Calculated properties

- acac adsorbed on Ir(211), acac: acetylacetonate: rev-vdW-DF2 shortest C-Ir distance (adsorbate C, surface Ir) 2.11 angstrom, shortest O-Ir distance (adsorbate O, surface Ir) 2.01 angstrom, maximum C-C bond length within the adsorbate 1.50 angstrom, longest C–O bond in the adsorbed species 1.36 angstrom